Within HSE06 hybrid DFT, Sc4AlIn3O12 [P-1, no. 2] (remark: doubtful: the cell and its end members may not have kept one structure) is found to have an energy of mixing from ScAlO3 and ScInO3 in the Pnma structure of 20.23 meV/atom.